DFT-r2SCAN gives Eu$_6$PbSnO$_2$ (No. 123) a maximum on-site magnetic moment of 6.69 Bohr magnetons, a magnetization of 1.94 T, an absolute spin polarisation at the Fermi level of 97 % and an energy of the lowest non-ferromagnetic order relative to the ferromagnetic state of 29 meV per magnetic atom.
r2SCAN+rVV10 gives Mn$_5$(NH$_3$)$_2$Se$_5$ (No. 44) a maximum on-site magnetic moment of 4.08 Bohr magnetons, a magnetization of 0.00 T and an energy of the lowest non-ferromagnetic order relative to the ferromagnetic state of -302.7 meV per magnetic atom.
r2SCAN+U predicts that MnFeF$_4$ (No. 10) has a maximum on-site magnetic moment of 4.22 Bohr magnetons, a magnetization of 0.76 T and an energy of the lowest non-ferromagnetic order relative to the ferromagnetic state of -10.8 meV per magnetic atom.
DFT-r2SCAN gives Ta$_2$VB$_4$C (No. 194) (remark: the magnetic order is undecided) a maximum on-site magnetic moment of 0.31 Bohr magnetons, a magnetization of 0.00 T, an absolute spin polarisation at the Fermi level of 0.0 % and an energy of the lowest non-ferromagnetic order relative to the ferromagnetic state of -3 meV per magnetic atom.